{"compound": "SiGe15", "space_group": "P3m1", "system": "neutral Ge vacancy (site 9 of 15), 48-atom cell", "method": "AM05", "remark": "doubtful", "total spin magnetic moment of the cell [μ_B]": 0.250, "max. atomic spin moment m_s [μ_B]": 0.036}
{"compound": "AgP2BiS6", "system": "Pb(P) defect (site 1 of 2) in a sheet, 1 in 6", "method": "HSE06 hybrid DFT", "remark": "doubtful", "total spin magnetic moment of the cell [μ_B]": 1}